We ran PET-OMat-S (machine-learned potential) on ScGaInAlN4 [Pm] and found that its volume is 13.1 Å³/atom.
When Ba1 Cu1 O4 P1 [I-4] is calculated with r²SCAN, the mean electron mass is 0.53 m_e.
When pyrochlore-type In2Si2O7 (+1% equibiaxial strain in (001)) is calculated with GGA-PBEsol, the mean electron mass is 0.27 m_e.
We ran GGA-PBEsol on Cu4 Ni5 Rh1 [P4/mmm] and found that its volume is 11.1 Å³/atom.
We ran PBEsol+DMFT on Ba1 Cu1 O1 S1 [Pmmm] (-1.5% uniaxial deformation along [001]) and found that its largest lasting moment of a d shell in the paramagnet is 0.000 μB, its largest instantaneous moment of a d shell is 0.372 μB and its mass enhancement of the quasiparticles is 1.002.
When Al1 Ga1 N1 Sb1 [P2/m] is calculated with GGA-PBEsol (remark: doubtful: the k-mesh, or the interpolation on it, may be too coarse), the energy of formation is -0.08 eV/atom.
We ran HSEsol on Al1 Cu1 F6 Rb1 [P312] and found that its net moment is 0.11 μB/atom.
We ran r²SCAN on Mn1 Ni2 Pt1 [P4/mmm] (at 2.5 GPa) and found that its net moment is 1.36 μB/atom.
When Al1 Hg1 N1 O1 [Pmma] is calculated with GGA-PBEsol, the hole mass (harmonic mean over directions) is 1.202 m_e.
When PdTe2 [P-3m1] (-1.5% biaxial strain in the (10-10) plane) is calculated with r²SCAN, the density of states within about 0.2 eV of the Fermi level is 0.467 states/eV per atom, the mean Fermi velocity is 6.525 10⁵ m/s, the energy relative to the unstrained cell is 2.946 meV/atom and the mean in-plane stress, positive in tension is -1.231 GPa.
When Ba1 Ge1 O6 Os1 [P-31c] is calculated with HSE, the calculated band gap is 1.47 eV.
When Pb2 Sr1 Te3 [P-3m1] (at the lattice parameters of SrSn2Te3) is calculated with HSE, the mean distance to the nearest neighbour is 3.238 Å and the mean distance from the Pb site to its 6 nearest neighbours is 3.230 Å.
We ran SevenNet-l3i5 (machine-learned potential) on CeCuIn2 [Cmcm] (remark: doubtful: it relaxed to a cell whose proportions differ from the given one's by over 8%) and found that its lowest optical phonon at the zone centre (negative if imaginary) is 35.26 cm⁻¹.
We ran rev-vdW-DF2 on Pt1 Sb1 Ta5 V1 [Pmm2] and found that its net moment is 0.15 μB/atom.
When Ge3 Y1 [Cmcm] (under biaxial strain of +2% in the (100) plane, other dimensions fixed) is calculated with LDA, the density of states within about 0.2 eV of the Fermi level is 0.340 states/eV per atom.
We ran PET-MAD-S 1.6 (machine-learned potential) on Li1 Pt1 Sr2 [R3m] and found that its energy of formation is -0.55 eV/atom.
We ran GFN1-xTB (tight binding) on Cu8 Hg1 [I4/mmm] (remark: without LO-TO splitting) and found that its top optical phonon is 146 cm-1.
We ran GGA-PBEsol on O2 Sn1 [Fd-3m] (remark: doubtful) and found that its hole mass (harmonic mean over directions) is 3.388 m_e.
We ran GGA-PBEsol on Al2 Ga3 N6 Sc1 [C222] and found that its volume is 11.5 Å³/atom.
We ran LDA on ScCoF6 [R-3] and found that its net moment is 0.50 μB/atom.
When In3 O7 V1 [R3m] (-1% equibiaxial strain in (0001)) is calculated with PET-MAD-S 1.6+D3(BJ) (machine-learned potential), the energy relative to the unstrained cell is 0.597 meV/atom and the mean in-plane stress, positive in tension is -0.643 GPa.
When zinc-blende Si0.5Sn0.5 is calculated with PET-OMat-S (machine-learned potential), the volume is 28.0 Å³/atom.
We ran GGA-PBEsol on Mn1 Nb4 Ru1 [Pmmn] and found that its density of states within about 0.4 eV of the Fermi level is 0.741 states/eV per atom.
We ran HSE on W5Al2CN2 [R-3m] and found that its calculated band gap is 0.00 eV.
When As2 Ga6 N1 P3 [Pm] is calculated with GGA-PBEsol, the calculated band gap is 0.00 eV.
When Fe1 Hf2 In1 [P4/mmm] is calculated with GGA-PBEsol, the energy of formation is -0.25 eV/atom.
When Li7 Nb12 O24 [P-1] is calculated with SG4, the volume is 10.8 Å³/atom.
When Bi1 F5 N2 [Immm] (-1.5% equibiaxial strain in (100)) is calculated with GW (G₀W₀@r2SCAN), the calculated smallest direct gap is 6.569 eV.
When Th3P4-type Hf3N4 (+2.4% axial strain along [111] at fixed cross-section) is calculated with GGA-PBEsol, the mean electron mass is 0.38 m_e.
When C18H16S2 [P21/c] (at 4.5 GPa) is calculated with HSE06+D3(BJ), the calculated smallest direct gap is 3.274 eV.
We ran vdW-DF-cx on Cu7 In1 O4 [C2/m] (remark: doubtful: it includes the strain energy of another functional's geometry) and found that its energy of formation is -0.39 eV/atom.
We ran r²SCAN on Ba3 Nb2 O9 Sr1 [P-3m1] (remark: doubtful) and found that its mean electron mass is 0.93 m_e.